DFT results

Q: What does r2SCAN meta-GGA give for a Ga atom (bonded to 4 O; 2.43 Å from the defect) at interstitial H (charge +1; as a hydroxyl; nearest metals Ga at 2.4 Å, Zn at 2.5 Å, In at 2.9 Å, Zn at 2.9 Å and Zn at 3.0 Å) in amorphous InGaZnO4 of low density (5.24 g/cm³) (remark: such values missed their lab check; a learned potential made the glass; includes a lasting rearrangement of the glass)?
A: The ⁷¹Ga QCC (C_Q) is 19.7 MHz and the asymmetry parameter of the nuclear quadrupole interaction is 0.75.